When a Ga atom (bonded to 4 O; 3.68 Å from the defect) at an O vacancy holding two H (charge 0; as two H on metals; the missing O was bonded to 2 In, 1 Ga and 1 Zn; nearest metals Ga at 1.7 Å, Zn at 2.0 Å, In at 2.2 Å, In at 2.6 Å and Zn at 3.3 Å) in amorphous phase of InGaZnO₄ (3 K/ps quench) is calculated with HSE06 on r2SCAN geometries (remark: such values missed their lab check; a learned potential made the glass), the C_Q(⁷¹Ga) is -18.8 MHz.

When a Ga atom (bonded to 5 O; 3.42 Å from the defect) at an O vacancy holding one H (charge -1; as H on metal; the missing O was bonded to 3 Ga; nearest metals Ga at 1.6 Å, Ga at 1.6 Å, Ga at 2.1 Å, Ga at 3.3 Å and Ga at 3.4 Å) in glassy Ga₂O₃ is calculated with HSE06 on r2SCAN geometries (remark: such values missed their lab check; a learned potential made the glass; metals trap two of the electrons, and in HSE06 such forms are almost never as stable as charge +1), the C_Q(⁷¹Ga) is 6.2 MHz.

We ran LAK on r2SCAN geometries on a Ga atom (bonded to 5 O; 3.41 Å from the defect) at interstitial H (charge -1; as H on metal; nearest metals Zn at 1.8 Å, In at 1.9 Å, Zn at 2.4 Å, In at 3.3 Å and Zn at 3.4 Å) in amorphous In-Ga-Zn-O (In:Ga:Zn = 2:1:2) (remark: such values missed their lab check; a learned potential made the glass; usually not the lowest form at this charge) and found that its C_Q(⁷¹Ga) is 15.1 MHz.

When a Ga atom (bonded to 4 O; 2.35 Å from the defect) at interstitial H (charge -1; as a hydroxyl; nearest metals Ga at 2.4 Å, In at 2.6 Å, In at 2.7 Å, Zn at 3.3 Å and In at 3.6 Å) in amorphous In-Ga-Zn-O (In:Ga:Zn = 3:1:2) is calculated with LAK on r2SCAN geometries (remark: such values missed their lab check; a learned potential made the glass; it may ionize in a larger cell; metals trap two of the electrons, and in HSE06 such forms are almost never as stable as charge +1), the C_Q(⁷¹Ga) is -18.4 MHz.

We ran LAK on r2SCAN geometries on a Ga atom (bonded to 4 O; 3.48 Å from the defect) at interstitial H (charge -1; as H on metal; nearest metals In at 1.8 Å, Zn at 2.0 Å, In at 2.8 Å, Ga at 2.9 Å and Zn at 3.2 Å) in amorphous In-Ga-Zn-O (In:Ga:Zn = 1:3:2) (remark: such values missed their lab check; a learned potential made the glass; usually not the lowest form at this charge) and found that its C_Q(⁷¹Ga) is -10.5 MHz.

When a Ga atom (bonded to 4 O and 1 H; to 4 O without the defect; 2.05 Å from the defect) at interstitial H (charge -1; as H on metal; nearest metals In at 1.8 Å, Ga at 2.1 Å, In at 2.3 Å, Ga at 3.3 Å and In at 3.4 Å) in non-crystalline In-Ga oxide of metal composition In:Ga = 1:1 is calculated with HSE06 on r2SCAN geometries (remark: such values missed their lab check; a learned potential made the glass; usually not the lowest form at this charge), the C_Q(⁷¹Ga) is -22.3 MHz.

We ran r2SCAN meta-GGA on a Ga atom (bonded to 4 O; 3.95 Å from the defect) at an O vacancy holding two H (charge 0; as two H on metals; the missing O was bonded to 3 In; nearest metals In at 2.0 Å, In at 2.2 Å, In at 2.3 Å, Ga at 3.0 Å and Zn at 3.1 Å) in amorphous In-Ga-Zn-O (In:Ga:Zn = 4:2:3) (remark: such values missed their lab check; a learned potential made the glass) and found that its C_Q(⁷¹Ga) is 21.9 MHz and its EFG asymmetry parameter η is 0.34.

When a Ga atom (bonded to 4 O; to 5 O without the defect; 2.25 Å from the defect) at an O vacancy holding one H (charge -1; as H on metal; the missing O was bonded to 4 Ga; nearest metals Ga at 1.7 Å, Ga at 2.0 Å, Ga at 2.2 Å, Ga at 2.2 Å and Ga at 3.3 Å) in non-crystalline In-Ga oxide of metal composition In:Ga = 1:2 is calculated with LAK on r2SCAN geometries (remark: such values missed their lab check; a learned potential made the glass; it may ionize in a larger cell; metals trap two of the electrons, and in HSE06 such forms are almost never as stable as charge +1), the C_Q(⁷¹Ga) is 19.6 MHz.

We ran LAK on r2SCAN geometries on a Ga atom (bonded to 5 O at 1.84 to 2.10 Å) in non-crystalline In-Ga oxide of metal composition In:Ga = 1:5 (pristine, quenched model 1) (remark: such values missed their lab check; a learned potential made the glass) and found that its C_Q(⁷¹Ga) is -17.1 MHz.

When a Ga atom (bonded to 4 O; 3.63 Å from the defect) at interstitial H (charge +1; as a hydroxyl; nearest metals Zn at 2.4 Å, In at 2.6 Å, In at 2.7 Å, Zn at 2.8 Å and Ga at 2.9 Å) in amorphous In-Ga-Zn-O (In:Ga:Zn = 2:2:1) is calculated with r2SCAN meta-GGA (remark: such values missed their lab check; a learned potential made the glass), the C_Q(⁷¹Ga) is -14.0 MHz and the EFG asymmetry parameter η is 0.65.

When a Ga atom (bonded to 4 O; 3.89 Å from the defect) at interstitial H (charge -1; as H on metal; nearest metals Ga at 1.6 Å, Ga at 1.7 Å, Ga at 2.9 Å, Ga at 3.1 Å and Ga at 3.2 Å) in amorphous In-Ga-Zn-O (In:Ga:Zn = 1:4:1) is calculated with HSE06 on r2SCAN geometries (remark: such values missed their lab check; a learned potential made the glass; usually not the lowest form at this charge), the C_Q(⁷¹Ga) is -18.1 MHz.